First-principles data

Q: What does DFT (PBEsol) give for Co2CuO2S2 (space group Imma) (uniaxially strained by +1% along [001]) (remark: doubtful)?
A: The density of states within about 0.4 eV of the Fermi level is 0.561 states/eV per atom.

Q: What does optB88-vdW give for gamma-pentaniobium trisilicide?
A: The density of states within about 0.4 eV of the Fermi level is 0.710 states/eV per atom.

Q: What does r2SCAN+rVV10 give for PtZrTaNbS8 (space group P2/m)?
A: The density of states within about 0.4 eV of the Fermi level is 0.412 states/eV per atom.

Q: What does DFT (PBEsol) give for VHfO4 (space group P21/c) (remark: doubtful)?
A: The density of states within about 0.4 eV of the Fermi level is 0.420 states/eV per atom and the spin polarisation near the Fermi level is 95.66 %.